First-principles data

With strained cells' levels (r2SCAN, without spin-orbit coupling), we obtain for BaCaSn (space group Pnma) (temperature: 900, bands: hse06, carriers: electrons, doping: 19) an electron deformation potential of 2.8 eV. Calculations on TlGaO2 (space group Ima2) with strained cells' levels (r2SCAN, without spin-orbit coupling) yield an electron deformation potential of 1.1 eV. Calculations on In4Se3 (space group Pnnm) with strained cells' levels (r2SCAN, without spin-orbit coupling) yield an electron deformation potential of 2.5 eV. With strained cells' levels (r2SCAN, without spin-orbit coupling), we obtain for HgZn3S4 (space group Pmn21) an electron deformation potential of 5.6 eV. With strained cells' levels (r2SCAN, without spin-orbit coupling), we obtain for Zn2InPN4 (space group Pmn21) an electron deformation potential of 5.7 eV. Calculations on Cu2BeGeS4 (space group I-4) (temperature: 600, bands: hse06, carriers: electrons, doping: 19) with strained cells' levels (r2SCAN, without spin-orbit coupling) yield an electron deformation potential of 4.8 eV. Calculations on gamma-GeTe (space group Pnma) with strained cells' levels (r2SCAN, without spin-orbit coupling) yield an electron deformation potential of 3.8 eV. Calculations on Ga2GeTe (space group I-42d) with strained cells' levels (r2SCAN, without spin-orbit coupling) yield an electron deformation potential of 7.8 eV.